compound	space group	functional	heat of formation [eV/atom]	experimental value
nickel ditelluride (NiTe2)	#58	OFR2	-0.2	NiTe2 (P-3m1): formation enthalpy = -21 kcal/mol (298 K)